Calculated properties

With PBEsol, we obtain for the (100) surface of GdPt2Si2 (P4/nmm) (4.2 Å film) a surface energy per unit area of 1.57 J m-2.
Calculations on the (110) surface of Sr2OTe (Cmcm) (16.2 Å film) with vdW-DF-cx (remark: doubtful: it includes the strain energy of another functional's geometry) yield a surface energy per unit area of 0.79 J m-2.
Calculations on the (100) tetragonal Pd8Au surface (No. 139) (4.1 Å film) with PET-MAD-S 1.6 (machine-learned potential) yield a surface energy per unit area of 1.80 J m-2.
Calculations on the (110) tetragonal Zr3Pd2Al surface (No. 123) (8.5 Å film) with optB88-vdW (remark: doubtful: it includes the strain energy of another functional's geometry) yield a surface energy per unit area of 1.75 J m-2.
Calculations on the (101) tetragonal V4MoIr5 surface (No. 123) (5.4 Å film) with PET-OMat-S (machine-learned potential) yield a surface energy per unit area of 2.73 J m-2.
With EAM (force field), we obtain for the (10-11) surface of Ag2Al3 (R-3m) (7.6 Å film) a surface energy per unit area of 1.09 J m-2.
Calculations on the (010) monoclinic Sr4Ca3Zn2 surface (No. 12) (6.3 Å film) with HSEsol (remark: doubtful: it includes the strain energy of another functional's geometry) yield a surface energy per unit area of 0.49 J m-2.
Calculations on the (10-10) rhombohedral LaAgAl4Ge2 surface (No. 166) (3.7 Å film) with LDA (remark: doubtful: it includes the strain energy of another functional's geometry) yield a surface energy per unit area of 1.29 J m-2.
Calculations on the (010) orthorhombic AgInTiS3 surface (No. 63) (15.1 Å film) with LDA (remark: doubtful: it includes the strain energy of another functional's geometry) yield a surface energy per unit area of 0.52 J m-2.
With optB88-vdW, we obtain for the (10-11) surface of Y4Rh2Au (R-3m) (4.1 Å film) (remark: doubtful: it includes the strain energy of another functional's geometry) a surface energy per unit area of 1.33 J m-2.
Calculations on the (10-11) rhombohedral MgZrO3 surface (No. 148) (8.8 Å film) with LDA (remark: doubtful: it includes the strain energy of another functional's geometry) yield a surface energy per unit area of 1.63 J m-2.
With PET-OMat-S (machine-learned potential), we obtain for the (100) β-MoB surface (7.8 Å film) a surface energy per unit area of 3.44 J m-2.
Calculations on the (010) monoclinic CoNiTe4 surface (No. 12) (3.8 Å film) with r2SCAN (remark: doubtful: it includes the strain energy of another functional's geometry) yield a surface energy per unit area of 0.51 J m-2.
With rMS-RPBEl, we obtain for the (001) orthorhombic HfSn2SiO8 surface (No. 71) (10.0 Å film) (remark: doubtful: it includes the strain energy of another functional's geometry) a surface energy per unit area of 0.94 J m-2.
Calculations on the (10-10) surface of Ti6GeSi2 (P-62m) (5.9 Å film) with PET-OMat-S (machine-learned potential) yield a surface energy per unit area of 2.16 J m-2.
Calculations on the (100) orthorhombic BaGa2Si2 surface (No. 63) (8.5 Å film) with LDA (remark: doubtful: it includes the strain energy of another functional's geometry) yield a surface energy per unit area of 0.87 J m-2.
Calculations on the (001) monoclinic CuIn2Sb2 surface (No. 14) (11.2 Å film) with HISS+SOC (remark: doubtful: it includes the strain energy of another functional's geometry) yield a surface energy per unit area of 0.36 J m-2.
Calculations on the (110) cubic ScTiCo2 surface (No. 225) (6.4 Å film) with optPBE-vdW (remark: doubtful: it includes the strain energy of another functional's geometry) yield a surface energy per unit area of 1.80 J m-2.
Calculations on the (110) orthorhombic La2Ni3 surface (No. 64) (4.4 Å film) with PET-OMat-S (machine-learned potential) yield a surface energy per unit area of 0.69 J m-2.
With HSE03, we obtain for the (010) orthorhombic Y2Rh2Zn surface (No. 71) (8.7 Å film) (remark: doubtful: it includes the strain energy of another functional's geometry) a surface energy per unit area of 1.45 J m-2.
Calculations on the (10-10) surface of MnAl5 (P-62m) (4.0 Å film) with r2SCAN+rVV10 yield a surface energy per unit area of 1.28 J m-2.
Calculations on the (110) orthorhombic ordered Cd0.5Zn0.5S surface (No. 26) (3.4 Å film) with HSE06 yield a surface energy per unit area of 0.28 J m-2.
With HSE06, we obtain for the (010) surface of AuSnSbTe3 (P21/m) (6.4 Å film) (remark: doubtful: it includes the strain energy of another functional's geometry) a surface energy per unit area of 0.15 J m-2.
Calculations on the (10-10) hexagonal La3IrNi2Zn3 surface (No. 189) (6.2 Å film) with HSE06 (remark: doubtful: it includes the strain energy of another functional's geometry) yield a surface energy per unit area of 1.08 J m-2.